Computed values

[DFT-PBEsol] hexagonal Hg2Ca (P6/mmm): Debye temperature from elastic constants = 164.9 K
[DFT-PBEsol] monoclinic NbP2 (C2/m): Debye temperature from elastic constants = 590.5 K
[DFT-PBEsol] trigonal ZrLi2N2 (P-3m1): Debye temperature from elastic constants = 790.3 K
[DFT-PBEsol] TaMoN (P3m1): Debye temperature from elastic constants = 407.8 K